First-principles data

B3LYP-D4/C-PCM with 12 explicit outer waters gives aqueous [Fe(NH2OH)2(H2O)4]²⁺ (octahedral, quintet, ligand bound by 1 O on N and 1 amine N, protonated at O on N and amine N; ligand, in any protonation state: hydroxylamine) a mean bond length from Fe to the ligand's O on N of 2.130 Å, a ⟨r(Fe–N_amine)⟩ of 2.243 Å, a mean Fe–O(H2O) bond length of 2.171 Å, a number of hydrogen bonds accepted from the solute by outer-shell water molecules of 9 and a number of solute–outer water hydrogen bonds with the solute as acceptor of 6.